First-principles data

SrY3V4O16 (P-4m2) by r²SCAN → resistivity times mean free path along worst axis 108 ×10⁻¹⁶ Ω m², spin polarisation of current -100 %
BaIrCuAl5 (Imm2) by r²SCAN → resistivity times mean free path along worst axis 30.0 ×10⁻¹⁶ Ω m²
Ba2Ni2Au (Immm) by r²SCAN → resistivity times mean free path along worst axis 57.3 ×10⁻¹⁶ Ω m²
Cu5Zn2 (C2/c) by r²SCAN → resistivity times mean free path along worst axis 11.6 ×10⁻¹⁶ Ω m²
Cu4Au3Zn4 (Immm) by r²SCAN → resistivity times mean free path along worst axis 11.3 ×10⁻¹⁶ Ω m²
Y5Ag2Ga2 (Cmce) by r²SCAN → resistivity times mean free path along worst axis 49.0 ×10⁻¹⁶ Ω m²
HfTi2Ir (Immm) by r²SCAN → resistivity times mean free path along worst axis 29.3 ×10⁻¹⁶ Ω m²
YPd2Sn (P63/mmc) by r²SCAN → resistivity times mean free path along worst axis 21.7 ×10⁻¹⁶ Ω m²
Rb4Hg2O (C2/m) by r²SCAN → resistivity times mean free path along worst axis 205 ×10⁻¹⁶ Ω m²
Mg4Ag5 (Immm) by r²SCAN → resistivity times mean free path along worst axis 11.7 ×10⁻¹⁶ Ω m²
GdCuAl2 (Cmmm) by r²SCAN → resistivity times mean free path along worst axis 25.6 ×10⁻¹⁶ Ω m²
BaIn3Ga (I4mm) by r²SCAN → resistivity times mean free path along worst axis 55.8 ×10⁻¹⁶ Ω m²